Computed values

Ba2GaAsTe5 (Pnma, orthorhombic) was studied in DFT-HSE06, where its theoretical minimum direct band gap equals 1.79 eV, its theoretical band gap including spin-orbit coupling equals 1.45 eV and its theoretical smallest direct gap including spin–orbit coupling (SOC) equals 1.63 eV. CuMg14FeO16 (Pmmm, orthorhombic) was studied in r2SCAN+U, where its mean net atomic charge of Cu from Bader analysis equals 0.98 e, its mean net atomic charge of Mg from Bader analysis equals 1.74 e, its mean net atomic charge of Fe from Bader analysis equals 1.56 e and its mean net atomic charge of O from Bader analysis equals -1.69 e. Within DFT-r2SCAN, Mg5RhPd6 (Immm, orthorhombic) is found to have a first-neighbor distance r(Mg–Pd) of 2.65 angstrom and a first-neighbor distance r(Rh–Pd) of 2.77 angstrom. Within DFT-r2SCAN, Sr2Fe2P2N (C2/m, monoclinic) is found to have a ⟨μ_spin(Fe)⟩ including induced moments of 3.27 μ_B. Within r2SCAN+rVV10, CuPtS4 (C2/c, monoclinic) is found to have a magnetic moment per atom of 0.00 μ_B/atom. MgNb2O6 (C2/m, monoclinic) was studied in DFT-r2SCAN, where its stiffness coefficient c44 equals 31.6 GPa, its stiffness coefficient c55 equals 78.4 GPa, its stiffness coefficient c66 equals 38.3 GPa, its stiffness coefficient c15 equals 20.0 GPa, its stiffness coefficient c25 equals -10.4 GPa and its stiffness coefficient c35 equals -6.3 GPa. Within DFT-r2SCAN, ZrNi4 (C2/m, monoclinic) is found to have a mean net atomic charge of Zr from Bader analysis of 1.68 e and a mean net atomic charge of Ni from Bader analysis of -0.42 e. The 119Sn Mössbauer resonance in Mg8Sn3Ge (Pm-3m, cubic) was studied in DFT-r2SCAN, where its δ(Sn) relative to CaSnO3 or SnO2 equals 1.70 mm/s, its Mössbauer quadrupole splitting of tin equals 0.23 mm/s, its main component V_zz of the EFG tensor at Sn equals -2.81 ×10²¹ V/m² and its EFG asymmetry (Sn) equals 0.00. Within DFT-r2SCAN, Hf6ZnAl (P4/mmm) is found to have a first-neighbor distance r(Hf–Al) of 3.04 angstrom, a first-neighbor distance r(Hf–Hf) of 3.04 angstrom and a first-neighbor distance r(Hf–Zn) of 3.04 angstrom. Within DFT-r2SCAN, Y2Rh4InGe3 (P-4m2, tetragonal) (remark: metallic, and in good metals electrons carry most of the heat) is found to have a B/G of 4.50, a v_l of 4.72 km/s, a v_t of 1.95 km/s, an average sound velocity of 2.21 km/s, a Debye temperature of 250 K and a minimum lattice thermal conductivity of 0.69 W/m-K. NaB3H8 (Pmn2_1, orthorhombic) was studied in DFT-r2SCAN, where its bandgap (r2SCAN, SOC not included) equals 6.17 eV. MgPd4Ga2Al (R-3m) was studied in DFT-r2SCAN, where its magnitude of the Ga quadrupole coupling constant equals 5.05 MHz, its highest nuclear quadrupole resonance frequency of gallium equals 2.53 MHz, its main component V_zz of the EFG tensor at Al equals -0.54 ×10²¹ V/m², its EFG asymmetry (Al) equals 0.00, its magnitude of the Al quadrupole coupling constant equals 1.91 MHz and its highest nuclear quadrupole resonance frequency of aluminum equals 0.572 MHz.